{"compound": "Bi2SSb2Te5", "system": "neutral Bi-site vacancy (next to 2 S and 4 Te) in a sheet, 20-atom cell", "method": "r²SCAN", "remark": "doubtful: the cell, or its vacuum, may be too small for this result", "work function Φ [eV]": 5.3}
{"compound": "PtS2Se2Ta", "system": "Cl-for-Se substitution (next to 2 Pt and 1 Ta) in a sheet, 12.5% Cl", "method": "SOGGA", "work function Φ [eV]": 4.9}
{"compound": "tantalum diselenide", "system": "S-for-Se substitution in a sheet, 1 in 24", "method": "GGA-PBEsol", "work function Φ [eV]": 5.4}
{"compound": "hexagonal GeIr2Mg4Si(11-20) surface", "space_group": "P-6m2", "system": "4.2 Å film", "method": "r2SCAN+SOC", "work function Φ [eV]": 3.9}
{"compound": "Ta2VW3", "space_group": "P4/mmm", "system": "(110) surface, 6.7 Å film", "method": "HSE", "work function Φ [eV]": 5.0}
{"compound": "RuAl2", "space_group": "Fddd", "system": "(010) surface, 10.0 Å film", "method": "TASK", "work function Φ [eV]": 4.7}
{"compound": "trigonal RuV2(0001) surface", "space_group": "P-3m1", "system": "13.3 Å film", "method": "GGA-PBEsol", "work function Φ [eV]": 4.0}
{"compound": "hexagonal Mg3Rh2RuSn3(10-10) surface", "space_group": "P-62m", "system": "19.5 Å film", "method": "HSE", "work function Φ [eV]": 4.2}
{"compound": "AuIrSn4", "system": "(101)-oriented film, about 11 Å thick ({111} on the underlying cubic axes), with In for the outermost Sn", "method": "rMS-RPBEl", "work function Φ [eV]": 4.0}
{"compound": "orthorhombic B2CY(100) surface", "space_group": "Pbam", "system": "13.4 Å film", "method": "HSE12s", "work function Φ [eV]": 3.0}
{"compound": "Mo3Ti", "system": "(010)-oriented film, about 9 Å thick ({110} on the underlying cubic axes), with Al for the outermost Ti", "method": "r²SCAN", "work function Φ [eV]": 4.6}
{"compound": "Ni2CuAl5", "space_group": "R3m", "system": "(11-20) surface, 4.2 Å film", "method": "r2SCAN+rVV10", "work function Φ [eV]": 4.5}
{"compound": "Hf2CoCuGe2", "space_group": "P3m1", "system": "(11-20) surface, 8.1 Å film", "method": "SCAN+rVV10", "work function Φ [eV]": 4.4}
{"compound": "orthorhombic MgPd2(001) surface", "space_group": "Pnma", "system": "12.2 Å film", "method": "r²SCAN", "work function Φ [eV]": 4.1}
{"compound": "rhombohedral Al4Co2Ni(11-20) surface", "space_group": "R3m", "system": "5.4 Å film", "method": "HSE", "work function Φ [eV]": 4.2}
{"compound": "Ag2HfZr", "system": "(110)-oriented film, about 7 Å thick, with Ti for the outermost Zr", "method": "GGA-PBEsol", "work function Φ [eV]": 4.1}